a Si dangling bond (backed by three O) with Sb in place of the Si near the interface of SiO2 on the polar faces of 4H-SiC (4.6 Å into the amorphous SiO2 from interface 1, the Si face, (0001), of 4H-SiC against SiO2) was studied in DFT-r2SCAN (remark: one site in one model; shallow levels aren't counted), where its stable charge across the gap of 4H-SiC equals 0.00 e.